Computed values

* Mo deposition on an Mo(110) substrate by thermal ALD with sequential exposures to Mo(C6H6)(CO)3 and then (CH3)2NNH2, doses: 10 Pa for 2 s then 100 Pa for 10 s, with 5 s purges: a mean-field microkinetic model on RPBE//rev-vdW-DF2 (worse than guessing on published processes) (remark: this model missed its lab check; the model has no sink for the precursor's carbon, so any that stays limits growth; unlimited, CVD-like growth from an endless supply of gas, with solid C favoured; not yet steady) net per-cycle Mo growth at 100 °C 0.19 atoms/nm²
* thermal ALD process for MoSi2 with MoF6 as the first precursor and Si2H6 as the second reactant on Si-terminated tetragonal MoSi2(112), doses: 10 Pa for 2 s then 100 Pa for 10 s, with 5 s purges: a mean-field microkinetic model on r²SCAN+rVV10//rev-vdW-DF2 (worse than guessing on published processes) (remark: this model missed its lab check; some by-products' volatility is assumed; saturation is unsure, as dense layers rebuild the surface; self-limited growth, off the film's composition) net per-cycle Mo growth at 200 °C 0.89 atoms/nm², net per-cycle Si growth at 200 °C 0.092 atoms/nm²